Simulation summary

BaC2O4·H2O [No. 12]; HSE06; magnetic moment: 0.0 μB/atom
Ta2NbW8 [No. 12]; r2SCAN; magnetic moment: 0.0 μB/atom
LaIr5 [No. 191]; PBEsol; magnetic moment: 0.0 μB/atom
K2HgGeTe4 [No. 121]; r2SCAN+rVV10; magnetic moment: 0.0 μB/atom